First-principles data

Calculations on Ba2 Ir1 O8 Rh1 Sr2 (space group Amm2, #38) with PBEsol yield a mean distance from Rh to its 6 nearest neighbours of 2.005 Å.